With HSE06, we obtain for LaB₃N (space group I4/mmm, tetragonal) a theoretical band gap of 0.00 eV.

With r²SCAN, we obtain for a (0001)-oriented surface of Pb₂GaZr₄N₂ (space group P3m1, trigonal) (slab: large) an adsorption energy of NH3 by r2SCAN of -0.91 eV.